Computed values

Crystal; Symmetry; Functional; Remark; Formation energy per atom [eV per atom]
LiIrGe2O6; R3; r2SCAN; -; -1.50
MgZn3S3Te; #156; vdW-DF3-opt1; doubtful: it includes the strain energy of another functional's geometry; -0.88
Ba4Al6O12S; #217; PBEsol; -; -3.00
UIrGa5; #123; SevenNet-l3i5 (machine-learned potential); -; -0.43